Simulation summary

According to ωB97M-V/SMD//B3LYP-D4 with no outer waters, the aqueous species Pt(C$_{2}$H$_{3}$N$_{3}$)(OH)(H$_{2}$O)$_{2}$⁺ (square planar, singlet, ligand bound by 1 ring N, protonated at ring N; ligand, in any protonation state: 1,2,4-triazole) has a Wiberg index of the bond between platinum and the ligand's endocyclic nitrogen of 0.50, a WBI(Pt–OH) of 0.57, a smallest Wiberg bond order among the Pt–OH2 bonds of 0.27 and a WBI_max(Pt–OH₂) of 0.29.